First-principles data

crystal & space group & case & theory & remark & result \\
\hline
Ti2CAs & P6_3/mmc, No. 194 & - & DFT (PBEsol) & - & C33 315.5 GPa; C44 158.4 GPa; isotropic Poisson ratio (VRH) 0.294; vL (polycrystal) 7.121 km s⁻¹; vt (polycrystal) 3.847 km s⁻¹; Debye temperature derived from elastic moduli 545.0 K \\
HfSn2PtS8 & C2/m, No. 12 & -1.5% isotropic strain within the (100) plane & DFT (r2SCAN) & - & lowest Γ-point phonon frequency excluding acoustic modes (imaginary reported as negative) -42.32 cm-1 \\
Zn6S5Te & Cm, No. 8 & - & DFT (PBEsol) & doubtful & static dielectric constant 9.8 \\
CsK4H5 & C2/m & -1% biaxial strain in the (001) plane & DFT (r2SCAN) & - & theoretical min. direct gap 3.358 eV \\
W2PtAg & Amm2, No. 38 & - & DFT (r2SCAN) & - & e-ph coupling constant 0.848; average distance an electron travels between collisions at 300 K 1.821 nm \\
ordered Ag5Si0.5Ge0.5 & Imm2, No. 44 & - & PET-OMat-S (machine-learned potential) & - & vt (polycrystal) 1.350 km s⁻¹; Debye temperature derived from elastic moduli 175.4 K \\
SrPb2SnTe4 & P4/mmm, No. 123 & - & DFT (r2SCAN) & without LO-TO splitting & top zone-centre optical mode 141 cm-1 \\
CdSiF6 & Fm-3m & - & AM05 & doubtful & harmonic mean of the directional hole effective masses 4.032 m₀ \\
ordered Mg0.25Zn0.75Se & R3m, No. 160 & - & DFT (PBEsol) & - & theoretical min. direct gap 1.384 eV \\
NbHgI4 & C2/m, No. 12 & - & r2SCAN+D3(BJ) & - & DOS within ~0.2 eV of EF 0.429 states/eV per atom \\
Ba2AgCuBi2 & P-6m2, No. 187 & - & DFT (r2SCAN) & - & DOS within ~0.2 eV of EF 0.025 states/eV per atom \\
W2Ti2GeSi7 & P4mm, No. 99 & - & MACE-MPA-0 (machine-learned potential) & - & cell volume per atom 13.8 Å3/atom \\